Calculated properties

According to PBEsol, YNbSe4 (C2/c) has an elastic Debye temperature of 251.3 K.
According to MACE-MPA-0 (machine-learned potential), ZrFeNiSi2 (I-4m2) has an elastic constant C44 of 103.9 GPa, a Poisson's ratio (Hill average) of 0.275, a longitudinal speed of sound in a polycrystal of 6.709 km/s, a transverse speed of sound in a polycrystal of 3.739 km/s and an elastic Debye temperature of 516.5 K.
At the PBEsol level, Ba2IrNiO6 (Fm-3m) (biaxially strained by +2% in the (001) plane) (remark: without LO-TO splitting) shows a highest zone-center phonon frequency of 676 cm-1.
At the PBEsol level, MnCo2Pd (P4mm) shows a bulk modulus of 190 GPa.